monolayer Ga2Se3 in the α-In2Se3 structure, at -2% biaxial strain, uniform polarization reversal at fixed lattice, starting with the fourfold metal below and sixfold above, s is the path length over all atoms by r2SCAN+rVV10 (remark: not checked against measurements) -> height of the middle anion above the metals' mean at s = 0.32 Å 0.34 Å, height of the middle anion above the metals' mean at s = 0.63 Å 0.31 Å, height of the middle anion above the metals' mean at s = 0.95 Å 0.27 Å, height of the middle anion above the metals' mean at s = 1.23 Å 0.21 Å, height of the middle anion above the metals' mean at s = 1.51 Å 0.15 Å, height of the middle anion above the metals' mean at s = 1.9 Å 0.06 Å